Formula & Space group & Case & Method & Remark & Result & measured \\
\hline
spinel nickel germanate & - & +0.75% biaxial strain parallel to (001) & CHGNet 0.3.0 (machine-learned potential) & - & strain energy Es 0.526 meV/atom; mean in-plane stress σ∥ (positive = tensile) 1.171 GPa & - \\
lithium bismuth niobium oxide (Li2BiNbO6) & R3 & - & LDA & doubtful & direction-averaged hole mass mh (harmonic mean) 2.070 m_0 & - \\
tungsten molybdenum oxide (W3MoO12) & Pmm2 & - & PET-OMAD-S (machine-learned potential) & without LO-TO splitting & highest-frequency Γ mode without LO–TO splitting 1012 1/cm & - \\
purple plague (AuAl2) & - & +0.75% [001] uniaxial strain & PBEsol & - & lowest Γ-point phonon frequency excluding acoustic modes (imaginary reported as negative) 227.9 1/cm & - \\
SiGe & P3m1 & +1.2% [11-20] uniaxial strain & Tersoff (force field) & - & lowest Γ-point phonon frequency excluding acoustic modes (imaginary reported as negative) 77.87 1/cm & - \\
SiO2 (silica) & P6_522 & - & PBEsol & - & formation energy from the elements -2.88 eV atom⁻¹ & SiO2 (phase not stated): formation enthalpy -910.9 kJ/mol, or -3.147 eV/atom (298.15 K, solid) \\
omega-phase niobium & - & - & GFN1-xTB (tight binding) & without LO-TO splitting & highest-frequency Γ mode without LO–TO splitting 143 1/cm & - \\
GeO2 (germanium dioxide) & Fm-3m & - & MACE-MPA-0 (machine-learned potential) & - & formation energy from the elements -1.22 eV atom⁻¹ & GeO2 (phase not stated): formation enthalpy -128.1 kcal/mol (298 K, apparently amorphous form, combustion calorimetry) \\
tin silicide (SnSi2) & P-3m1 & - & LDA & - & cell volume per atom 23.3 Å^3/atom & - \\
InAlAsP & Pmm2 & using the InGaAsP cell parameters & MACE-MPA-0 (machine-learned potential) & - & lowest Γ-point phonon frequency excluding acoustic modes (imaginary reported as negative) 86.31 1/cm & - \\
Pb2GeSi5 & Cmm2 & +1.6% [001] uniaxial strain & PET-OMat-S (machine-learned potential) & - & cell volume per atom 25.6 Å^3/atom & - \\
TiS (titanium monosulfide) & P6_3/mmc & +2.25% biaxial strain in (0001), no Poisson relaxation & LDA & - & electronic DOS in a window of about ±0.2 eV centered on the Fermi energy 0.661 states/eV per atom; ⟨vF⟩ 2.732 10⁵ m/s; strain energy Es 14.44 meV/atom; mean in-plane stress σ∥ (positive = tensile) 6.882 GPa & - \\